DFT results

When NiRh2Ta (I4/mmm) is calculated with mBEEF (remark: doubtful: it includes the strain energy of another functional's geometry), the formation energy is -0.46 eV/atom.
When InPd2Zr (P4/mmm) is calculated with r2SCAN, the formation energy is -0.65 eV/atom.
When Ge3N2Sc8Sn (Amm2) is calculated with PBEsol, the formation energy is -1.16 eV/atom.
We ran r2SCAN on Ag3Cu2 (P4/mmm) and found that its formation energy is 0.06 eV/atom.
We ran revTPSS on Pt4S6TeSe (Cm) (remark: doubtful: it includes the strain energy of another functional's geometry) and found that its formation energy is -0.28 eV/atom.
We ran PET-OMAD-S (machine-learned potential) on Hf3InTi (Cmcm) and found that its formation energy is -0.09 eV/atom.
When La4PtS2Se (Imma) is calculated with HSE06 (remark: doubtful: it includes the strain energy of another functional's geometry), the formation energy is -2.01 eV/atom.
We ran SCAN+rVV10 on Ag3AuCa2S8Si2 (P2) (remark: doubtful: it includes the strain energy of another functional's geometry) and found that its formation energy is -0.97 eV/atom.
When Pd6Sb2Si (P-62m) is calculated with LDA (remark: doubtful: it includes the strain energy of another functional's geometry), the formation energy is -0.50 eV/atom.
We ran PBEsol on CN6NbW6 (P3m1) and found that its formation energy is -0.45 eV/atom.
When VPd (P4/nmm) is calculated with LDA (remark: doubtful: it includes the strain energy of another functional's geometry), the formation energy is -0.17 eV/atom.
When AuGaS2 (Ibam) is calculated with PET-OMat-S+D3(BJ) (machine-learned potential), the formation energy is -0.52 eV/atom.
We ran PBEsol on Ba3Au3Ag2 (Cmcm) and found that its formation energy is -0.53 eV/atom.
When Bi2In3O4Sc (Amm2) is calculated with MACE-MPA-0 (machine-learned potential), the formation energy is -1.32 eV/atom.
We ran PET-OMat-S (machine-learned potential) on Co5Fe2Si (Pbam) and found that its formation energy is -0.18 eV/atom.
We ran rev-vdW-DF2 on HfS4Se2Sn3Te2 (Cm) and found that its formation energy is -0.56 eV/atom.
We ran SevenNet-0 (machine-learned potential) on a sheet of HfS2Cl2 (C2/m) (1 layer) (remark: doubtful: it includes the strain energy of another functional's geometry) and found that its formation energy is -1.41 eV/atom.
When BrK3O (P4/mbm) is calculated with r2SCAN, the formation energy is -1.54 eV/atom.
When GaTi3 (Pm-3m) is calculated with r2SCAN, the formation energy is -0.34 eV/atom.
We ran SevenNet-l3i5 (machine-learned potential) on InNi3Sn2 (Cmcm) and found that its formation energy is -0.18 eV/atom.
When Y2PtAl (P4/mmm) is calculated with SG4 (remark: doubtful: it includes the strain energy of another functional's geometry), the formation energy is -0.78 eV/atom.
We ran HSE06 on Cr2Nb3Ta2TiW8 (Pm) (remark: doubtful: it includes the strain energy of another functional's geometry) and found that its formation energy is 0.15 eV/atom.
When Hf3Ir4Sb4Zr (P-42m) is calculated with LDA, the formation energy is -0.66 eV/atom.
We ran r2SCAN on Pd3Ta2 (I4/mmm) and found that its formation energy is -0.31 eV/atom.
We ran r²SCAN-L on Bi6S2Se4Te3 (P-1) (remark: doubtful: it includes the strain energy of another functional's geometry) and found that its formation energy is -0.34 eV/atom.
When Fe11Si (Cmmm) is calculated with r2SCAN (remark: doubtful), the formation energy is -0.09 eV/atom.
When PbGaF5 (C2/c) is calculated with HSE06 (remark: doubtful: it includes the strain energy of another functional's geometry), the formation energy is -2.63 eV/atom.
We ran r2SCAN on Zn4Sn3SiP8 (C2) and found that its formation energy is -0.29 eV/atom.
We ran LDA on NiSi (Pmmn) (remark: doubtful: it includes the strain energy of another functional's geometry) and found that its formation energy is -0.57 eV/atom. Experiment gives NiSi (Pnma) a formation enthalpy of -85.3 kJ/mol (298 K).
When Sc2Zn3Ge (Fmmm) is calculated with vdW-DF-C09, the formation energy is -0.57 eV/atom.
We ran PBEsol on Au2Nb (I4/mmm) and found that its formation energy is -0.17 eV/atom.
When Cs2H4Pd (I4/mmm) is calculated with PBEsol, the formation energy is -0.32 eV/atom.